First-principles data

- MnCo<sub>2</sub> [Fd-3m]: DFT-r2SCAN volume per atom 12.2 Å^3/atom
- Zr<sub>2</sub>HfGeO<sub>8</sub> [P-1], 2 + 2 superlattice: HSE06+BSE reflectivity at 589 nm 14.67 %, refractive index at a wavelength of 589 nm 2.241
- TaNbMn<sub>2</sub>Ni<sub>4</sub> [P4/mmm], 1 + 1 superlattice: rSCAN heat of formation -0.19 eV atom⁻¹
- TiCoRhSi [Cmme], 1 + 1 superlattice: vdW-DF-cx density of states within about 0.4 eV of the Fermi energy 0.622 states/eV per atom, DOS spin polarization near E<sub>F</sub> 4.39 %, maximum local spin moment 0.116 Bohr magnetons